DFT results

rSCAN predicts that orthorhombic SnPbS₂ (Amm2) (+1% biaxial strain in the (001) plane) has a computed bandgap of 0.96 eV. Experimentally, unstrained SnPbS2 (Pnma) has an optical gap of 1.05 eV.

HSEsol+SOC predicts that orthorhombic Pb₃O₄ (trilead tetraoxide) (Pbam) (+1% uniaxial strain along [100]) has a computed bandgap of 1.96 eV. In experiments on unstrained Pb3O4 (P42/mbc), the band gap is 2.1 eV (diffuse reflectance spectroscopy).

GGA-PBEsol gives Cu3N (Pm-3m) (remark: doubtful: the gap is so narrow that the bands may be crossed or inverted) a computed bandgap of 0.02 eV. Measurements on Cu3N (Pm-3m) find a band gap of 1.75 eV.

TASK predicts that rhombohedral Rh₃Li₂NaTe₆ (R3̄) has a computed bandgap of 0.51 eV.